## COS/monoclinic ZrO2(-111) adsorption system, bare surface, molecular adsorption, coverage 0.75 nm⁻²
RPBE-D3//r2SCAN+rVV10 results
remark: not checked against measurements
adsorption energy (negative if bound): -0.63 eV

## H2O adsorbed on Mo(110) precovered with 1.1 PhMe per nm², lateral cell area: 1.75 nm²
optB88-vdW//rev-vdW-DF2 results
remark: the same calculation in rev-vdW-DF2 missed its lab check on clean surfaces
adsorption energy E_ads (negative = bound): -0.64 eV

## Si3H8 adsorbed on a silicon-terminated Mo3Si(110) slab precovered with 5.9 iodine atoms per nm², lateral cell area: 1.35 nm²
rev-vdW-DF2 results
remark: this method missed its lab check on clean surfaces; it may split as it lands
adsorption energy E_ads (negative = bound): -0.37 eV

## NO on chlorinated m-HfO2(-111) with 2.3 on-top and 6.9 bridge-bonded Cl per nm², molecular adsorption, coverage 0.76 nm⁻²
ωB97M-V//r2SCAN+rVV10 results
remark: not checked against measurements
adsorption energy (negative if bound): -0.18 eV